| compound | case | method | remark | quadrupole coupling C_Q of ¹⁷O [MHz] |
|---|---|---|---|---|
| low-density amorphous InGaZnO4 (4.75 g/cm³) | O atom (bonded to 2 Ga and 1 Zn at 1.85 to 2.11 Å), quenched, defect-free, sample ID 2 | HSE06 on r2SCAN geometries | such values missed their lab check; a learned potential made the glass | 5.34 |